| crystal | space group | system | theory | result | experiment |
|---|---|---|---|---|---|
| MoNiSi | F$\bar{4}$3m, cubic | - | GGA-PBE | magnetic moment 0.53 μB/atom | - |
| ZrSiC$_2$ | R3m, rhombohedral | - | LAK | hole mass (harmonic mean over directions) 0.760 m_e | - |
| thallium arsenic selenide | R3m, rhombohedral | substitutional Ti on the Tl site, 1 of 12 replaced | B3LYP | computed widest gap near the Fermi level 1.645 eV; computed gap between filled and empty levels 1.645 eV; net spin moment of the cell 1 μB; largest spin moment on one atom 0.771 μB | undoped Tl3AsSe3 (R3m): band gap = 1.3 eV |
| YNbO4 | P21/c | - | GGA-PBE | mean distance from Nb to its 6 nearest neighbours 2.013 Å | - |
| ordered Hf$_{0.25}$Zr$_{0.75}$N | Imm2, orthorhombic | (100) surface plane, 7.9 Å thick | r²SCAN | work function 3.89 eV | - |
| In$_2$Sc$_4$AlN$_7$ | Imm2, orthorhombic | - | PET-OMat-S (machine-learned potential) | volume 11.6 Å³/atom | - |
| zinc germanium dinitride | R$\bar{3}$m, rhombohedral | substitutional In on the Zn site, 1 of 7 replaced | DFT-LDA | computed widest gap near the Fermi level 0.506 eV; computed gap between filled and empty levels 0.000 eV | undoped ZnGeN2 (Pna21): band gap = 3.4 eV (photoluminescence) |
| CuPt-ordered Ga2PAs | R3m | (11-20) surface, 3.9 Å film | HSE06@PBE | computed smallest direct gap 2.670 eV | GaP0.5As0.5 (alloy, F-43m): smallest direct gap = 2.04 eV (polycrystal, 1e+17 carriers per cm³, 300 K, electroreflectance) |